Computed values

[ωB97M-V/C-PCM//B3LYP-D4] silicon native-oxide cluster Si(OSiH₃)₂(SiH₃)-H: hydrolytic Si-H cleavage by water assisted by NH₃ in aqueous solution, associative attack at 1 molar etchant, with 3 more water molecules included explicitly (remark: this method missed its lab check; the change with temperature is unreliable): common logarithm of the transition-state theory (TST) rate per bond per second in 1 molar etchant at 80 °C = 0.9
[r2SCAN-D4/SMD//B3LYP-D4] the aqueous cleavage of the Si-N bond of Si(OSi(OH)3)(OH)2-NHSiH3 (a cluster model of nitride with silica on it) by OH⁻ with N(CH3)4⁺, 3 further explicit waters, etchant at 1 mol/L, its parts already together, associative path (remark: this method missed its lab check; the change with temperature is unreliable; ωB97M-V's Si-N barriers are far below those from measured etch rates): base-10 logarithm of the per-bond Eyring rate in s⁻¹ at 80 °C and a pre-associated etchant concentration of 1 mol L⁻¹ = 5.4
[r2SCAN-D4/SMD//B3LYP-D4] the aqueous cleavage of the Ge-Ge bond of Ge(OH)-Ge at a corner of a ten-atom cage cut from germanium and capped with H, as on a (111) face (a cluster model of germanium) by F⁻, 3 further explicit waters, etchant at 1 mol/L, direct path with no adduct (remark: this method missed its lab check; the change with temperature is unreliable; ωB97M-V's barriers for Ge and SiGe are far above those from measured etch rates): common logarithm of the transition-state theory (TST) rate per bond per second in 1 molar etchant at 80 °C = -6.8
[PBE0-D3(BJ)/SMD//B3LYP-D4] aqueous oxidation of the Si-Si bond of SiF3-SiH2CH3 (a cluster model of carbon-doped silicon) by H2O2, 3 more waters included explicitly, 1 mol dm⁻³ etchant, oxidation proceeds stepwise (remark: this method missed its lab check; the change with temperature is unreliable): common logarithm of the transition-state theory (TST) rate per bond per second in 1 molar etchant at 80 °C = 2.7
[ωB97M-V/C-PCM//B3LYP-D4] the aqueous cleavage of the Si-O bond of Si(CH=CH2)(CH3)2-OSiH3 (a cluster model of a silylated oxide or low-k film) by acid hydrolysis with H3O⁺, 3 further explicit waters, etchant at 1 mol/L, direct path with no adduct (remark: this method missed its lab check; the change with temperature is unreliable; probably too high, as the hydronium must stay beside the bond): common logarithm of the transition-state theory (TST) rate per bond per second in 1 molar etchant at 80 °C = -3.2, common logarithm of the transition-state theory (TST) rate per bond per second in 1 molar etchant at 160 °C = -1.6
[ωB97M-V/C-PCM//B3LYP-D4] the aqueous cleavage of the Hf-N bond of Hf(NH2)3-NHHf(NH2)3 (a cluster model of a nitrogen-rich nitride of Hf) by H3PO4, 3 further explicit waters, etchant at 1 mol/L, a path on which the metal first binds the new group (remark: this method missed its lab check; the change with temperature is unreliable; the metal has fewer neighbors than in many solids, so may react far more easily than its film; the metal may hold too few waters; ωB97M-V's barriers on metals are below measured ones; forms with a further bridge, which can be much lower, were left out): common logarithm of the transition-state theory (TST) rate per bond per second in 1 molar etchant at 80 °C = 0.6, common logarithm of the transition-state theory (TST) rate per bond per second in 1 molar etchant at 160 °C = 2.7
[LC-ωPBE-D3(BJ)/SMD//B3LYP-D4] the aqueous cleavage of the Si-Ge bond of Si(GeH3)(OH)2-GeH3 (a cluster model of SiGe) by F⁻, 2 further explicit waters, etchant at 1 mol/L, associative path (remark: this method missed its lab check; the change with temperature is unreliable; ωB97M-V's barriers for Ge and SiGe are far above those from measured etch rates): common logarithm of the transition-state theory (TST) rate per bond per second in 1 molar etchant at 80 °C = 6.4
[ωB97M-V/C-PCM//B3LYP-D4] the aqueous cleavage of the Si-N bond of SiF3-NHSiF3 (a cluster model of silicon nitride) by F⁻, 3 further explicit waters, etchant at 1 mol/L, associative path (remark: this method missed its lab check; the change with temperature is unreliable; ωB97M-V's Si-N barriers are far below those from measured etch rates): common logarithm of the transition-state theory (TST) rate per bond per second in 1 molar etchant at 80 °C = 3.9
[PBE0-D3(BJ)/SMD//B3LYP-D4] cleavage of the Sc–N bond by H₃PO₄ in water for the ScF₂(H₂O)-NHSc(OH)₂(H₂O) cluster model of ScN, 3 additional explicit H₂O, etchant at 1 mol L⁻¹, path starting with binding of the new group at the metal center (remark: this method missed its lab check; the change with temperature is unreliable; the metal has fewer neighbors than in many solids, so may react far more easily than its film; the metal may hold too few waters; ωB97M-V's barriers on metals are below measured ones; forms with a further bridge, which can be much lower, were left out): common logarithm of the transition-state theory (TST) rate per bond per second in 1 molar etchant at 80 °C = 4.5, common logarithm of the transition-state theory (TST) rate per bond per second in 1 molar etchant at 160 °C = 6.1
[LC-ωPBE-D3(BJ)/SMD//B3LYP-D4] wet-etch step in which aqueous OH⁻ breaks the Si-O bond of the SiO₂ cluster model Si(OH)₃-OSi(OSiH₃)₃, associative attack at 1 molar etchant, with 3 more water molecules included explicitly (remark: this method missed its lab check; the change with temperature is unreliable): common logarithm of the transition-state theory (TST) rate per bond per second in 1 molar etchant at 80 °C = 4.5
[ωB97M-V/C-PCM//B3LYP-D4] wet-etch step in which aqueous HF₂⁻ breaks the Zr-O bond of the ZrO₂ cluster model Zr(OH)₃-OZr(OH)₃, no added explicit waters, c(etchant) = 1 mol dm⁻³, path starting with coordination of the new group to the metal (remark: this method missed its lab check; the change with temperature is unreliable; the metal has fewer neighbors than in many solids, so may react far more easily than its film; the metal may hold too few waters; with so few waters the barrier may be far off; ωB97M-V's barriers on metals are below measured ones; forms with a further bridge, which can be much lower, were left out): common logarithm of the transition-state theory (TST) rate per bond per second in 1 molar etchant at 80 °C = 1.4
[LC-ωPBE-D3(BJ)/SMD//B3LYP-D4] aqueous-phase Si–N bond cleavage of Si(OSiH₃)(NH₂)₂–NHSiH₃ (silicon oxynitride cluster) by OH⁻ in the presence of N(CH₃)₄⁺, extra explicit H2O: 3, etchant: 1 mol/L, preassociated, mechanism: associative (remark: this method missed its lab check; the change with temperature is unreliable; probably overstates the barrier, as another protonated group would leave first; ωB97M-V's Si-N barriers are far below those from measured etch rates): base-10 logarithm of the per-bond Eyring rate in s⁻¹ at 80 °C and a pre-associated etchant concentration of 1 mol L⁻¹ = 2.6
[PBE0-D3(BJ)/SMD//B3LYP-D4] Si-O bond cleavage in Si(OH)₃-OH by HF₂⁻ in aqueous solution, associative attack at 1 molar etchant, with 4 more water molecules included explicitly (remark: this method missed its lab check; the change with temperature is unreliable): common logarithm of the transition-state theory (TST) rate per bond per second in 1 molar etchant at 80 °C = 3.7
[PBE0-D3(BJ)/SMD//B3LYP-D4] the aqueous oxidation of the Ge-Ge bond of Ge(GeH3)2(OH)-GeH3 (a cluster model of germanium) by H2SO5, 3 further explicit waters, etchant at 1 mol/L, its parts already together, one-step oxidation (remark: this method missed its lab check; the change with temperature is unreliable; B3LYP-D4 and ωB97M-V disagree, so the saddle may be misplaced; ωB97M-V's barriers for Ge and SiGe are far above those from measured etch rates): base-10 logarithm of the per-bond Eyring rate in s⁻¹ at 80 °C and a pre-associated etchant concentration of 1 mol L⁻¹ = -1.1, base-10 logarithm of the per-bond Eyring rate in s⁻¹ at 130 °C and a pre-associated etchant concentration of 1 mol L⁻¹ = -0.6
[ωB97M-V/SMD//B3LYP-D4] splitting of the B–O bond of BF₂-OSi(OH)₃ (a molecular model of borosilicate glass) on reaction with H₃PO₄ in water, associative attack at 1 molar etchant, with 3 more water molecules included explicitly (remark: this method missed its lab check; rough, as its top isn't a saddle): common logarithm of the transition-state theory (TST) rate per bond per second in 1 molar etchant at 25 °C = -0.8, decimal logarithm of the second-order Eyring rate coefficient per bond in dm³ mol⁻¹ s⁻¹ at 25 °C and infinite dilution = 5.0
[LC-ωPBE-D3(BJ)/SMD//B3LYP-D4] Si-N bond breaking by H2O (aqueous, Si3N4 cluster model SiF₃-N(SiH₃)₂), 1 further explicit water, in pure water, associative path (remark: this method missed its lab check; the change with temperature is unreliable; ωB97M-V's Si-N barriers are far below those from measured etch rates): lg(k/s⁻¹) per bond from Eyring theory in pure H2O at 80 °C = 2.7, lg(k/s⁻¹) per bond from Eyring theory in pure H2O at 160 °C = 3.0